compound  symmetry  functional  result
ordered AlP0.8As0.2  R3m  SevenNet-l3i5 (machine-learned potential)  formation energy -0.61 eV/atom
In2GaN3  P3m1  HSE06  calculated widest gap near the Fermi level 0.910 eV; calculated gap between filled and empty levels 0.910 eV